Simulation summary

formula & space group & case & functional & remark & result & experiment \\
\hline
SrCa₃Zr₄N₈ & C2/m & - & DFT-PBEsol & - & volume 13.2 Å³/atom & - \\
Cr2B & I4/mcm & - & DFT (r2SCAN) & - & density of states within about 0.4 eV of the Fermi level 0.745 states/eV per atom & - \\
cubic Laves phase TaCr₂ & - & Nb substituting for Cr, 1 in every 16 substituted & optB86b-vdW & doubtful: it includes the strain energy of another functional's geometry & substitution energy 0.76 eV & - \\
YAuCuSi2 & - & (100) film, about 10 Å thick, with Cd for the outermost Au & hybrid DFT (HSE06) & - & work function 4.39 eV & - \\
(112̄0)-oriented WRuNiSi₃ surface & R3m & 5.8 Å thick film & BEEF-vdW & doubtful: it includes the strain energy of another functional's geometry & surface energy 1.87 J/m2 & - \\
Mg5Sc3 & I4/mmm & neutral Mg-on-Sc antisite (8-fold site), 32-atom cell, Mg-rich & OFR2 & doubtful: it includes the strain energy of another functional's geometry & formation energy 0.28 eV & - \\
BeCd₃S₂Te₂ & R3m & neutral Cd on the S site (next to 1 Be), cell size N_atoms = 32 & DD-RSH-CAM & - & calculated widest gap near the Fermi level 0.388 eV & - \\
Sn3Si13 & Cm & neutral Si vacancy (site 12 of 13), 48-atom cell, Si-rich & DFT-PBEsol & doubtful: a label or description may not fit the structure that was computed & formation energy 0.94 eV & - \\
(101)-oriented Ir₄Cu surface & I4/m & 12.8 Å thick film & vdW-DF-cx & - & density of states within about 0.2 eV of the Fermi level 0.946 states/eV per atom & - \\
Co₂NiGa₃ & P4/mmm & - & TM & - & density of states within about 0.4 eV of the Fermi level 0.529 states/eV per atom & - \\
NbPd9Ag2 & P4/mmm & Cd substituting for Ag, 1 in 4 & HSEsol & - & density of states within about 0.4 eV of the Fermi level 0.503 states/eV per atom & - \\
ScRh₃Si₇ & R3̄c & Ge substituting for Si (8-fold site), 1 in every 28 substituted & r2SCAN+D3(BJ) & - & density of states within about 0.4 eV of the Fermi level 0.194 states/eV per atom & - \\
monoclinic VTe₂ & - & - & PBEsol+DMFT & - & largest lasting moment of a d shell in the paramagnet 1.342 μB; largest instantaneous moment of a d shell 2.281 μB; mass enhancement of the quasiparticles 2.026 & - \\
ScIn₆GaN₈ & Pm & neutral missing In atom (site 5 of 6), cell size N_atoms = 32 & hybrid DFT (HSE06) & - & mean outward shift of the defect site's first shell of neighbours 0.206 Å; largest shift of a host atom 0.316 Å & - \\
La2S3 & C2/m & - & DD-r2SCANH & - & calculated widest gap near the Fermi level 3.646 eV; calculated gap between filled and empty levels 3.646 eV & La2S3 (phase not stated): band gap = 2.91 eV \\
MgPd₇As₂Te₂ & I4/mmm & Se substituting for Te, 1 in every 4 substituted & DFT (r2SCAN) & - & lattice constant a 3.920 Å; lattice constant c 29.33 Å; mean distance from the doped site to its 5 nearest neighbours 2.743 Å; change in volume per atom -1.262 % & - \\
La3Rh2In3 & C2/m & (010) surface, 9.6 Å film & DFT (r2SCAN) & - & surface energy 1.16 J/m2 & - \\
MgLaCuZn & F4̄3m & - & DFT (r2SCAN) & - & lattice constant a 6.961 Å; density 5.752 g/cm³; mean distance to the nearest neighbour 3.014 Å; shortest distance between two atoms 3.014 Å & - \\
(100)-oriented Ti₃Ag surface & P4/nmm & 7.2 Å thick film & hybrid DFT (HSE06) & doubtful: the cells may differ in a second way, such as a distortion that only some of them made, so their differences needn't come from the stated change & density of states within about 0.2 eV of the Fermi level 0.535 states/eV per atom & - \\
(110)-oriented TaNbW₂ surface & P4/mmm & 9.1 Å thick film & HSEsol+SOC & - & work function 4.92 eV & - \\
CdZnS2 & - & (110) film, about 10 Å thick ({21-30} on the underlying hexagonal axes), with O for the outermost S & DFT-PBEsol & - & ionization potential 5.99 eV & - \\
Sc6IrAg5 & Cmmm & (010) surface, 14.3 Å film & r2SCAN+D3(BJ)+SOC & - & work function 3.70 eV & - \\
(100)-oriented CaAg₂SiSe₄ surface & I222 & 7.0 Å thick film & MS-PBEl & doubtful: it includes the strain energy of another functional's geometry & surface energy 0.10 J/m2 & - \\
PdAu2Cu4Sn5 & P3m1 & Mn substituting for Cu (site 1 of 4), 1 in 12 & DFT-PBEsol & doubtful & net spin moment of the cell 2.767 μB & - \\
(100)-oriented Hf₂N₂Se surface & Immm & 3.6 Å thick film & DFT-PBEsol & - & electron affinity 3.56 eV & - \\
Hf3CSb & Cmcm & (100) surface, 5.2 Å film & rev-vdW-DF2 & - & work function 3.79 eV & - \\
AgHg2InS4 & I-42m & Bi substituting for Hg, 1 in 8 & DFT (r2SCAN) & - & lattice constant a 5.967 Å; lattice constant c 11.66 Å; mean distance from the doped site to its 4 nearest neighbours 2.720 Å; change in volume per atom 2.484 % & - \\
SrRh₂Ga₂ & I4/mmm & - & DFT-PBEsol & - & formation energy -0.67 eV/atom & - \\
(001)-oriented PdAu₃Sn₆ surface & P2₁/c & 4.8 Å thick film & hybrid DFT (HSE06) & - & density of states within about 0.2 eV of the Fermi level 0.324 states/eV per atom & - \\
ZnAlPS & R3m & Ga substituting for Zn, 1 in every 16 substituted & hybrid DFT (HSE06) & - & calculated widest gap near the Fermi level 2.676 eV; calculated gap between filled and empty levels 0.000 eV & - \\
BaZnIn₄ & P2₁/m & Rb substituting for Ba, 1 in every 4 substituted & SevenNet-0 (machine-learned potential) & - & substitution energy 1.37 eV & - \\
Sc₄RhPd₃ & P4/mmm & - & TASK & - & density of states within about 0.4 eV of the Fermi level 0.557 states/eV per atom & - \\